| Crystal | Space group | System | Method | Result |
|---|---|---|---|---|
| Ca2HfO4 | Pbam | - | r²SCAN | electron effective mass 0.72 electron masses |
| aluminum arsenite (AlAsO3) | #148 | - | HSE06+D3 | theoretical least direct gap 5.69 eV; theoretical band gap with spin-orbit coupling 5.09 eV; density 4.15 g/cm³; energy above competing phases 10 meV/atom |
| BaRu2Sb2 | I4/mmm | (001) surface | RPA, on RPBE's structures | adsorption energy of H in the RPA 0.14 eV |
| (20-1)-oriented Ga3Ni2Sr3 surface | #12 | no spin | r²SCAN | surface energy 0.73 J/m² |
| (010)-oriented La4N3F surface | #65 | - | r2SCAN+rVV10 | surface energy 0.92 J/m² |
| Ga7InAs8 | #216 | - | HSE06 with spin-orbit coupling where it matters, averaged at 300 K, over all directions | mean hole mass in HSE06 0.41 mₑ |
| NbTe3 | Cmcm | - | HSE | theoretical band gap 0.00 eV |
| BiPd2Sr2 | #71 | - | r²SCAN | density 7.58 g/cm³; energy above competing phases 56 meV/atom; cohesive energy 3.59 eV/atom; states at Fermi level 0.45 per eV per atom |